Computed values

ordered Ge0.5Si2.5N4 [No. 6], -1.2% strain applied along the [001] axis by GGA-PBEsol → energy difference ΔE with respect to the unstrained lattice 1.409 meV/atom, uniaxial stress σ (positive in tension) -3.453 GPa
W3Mo3Co7 [No. 160], +3% strain applied along the [0001] axis by PET-OMat-S (machine-learned potential) → V/N 13.0 Å3/atom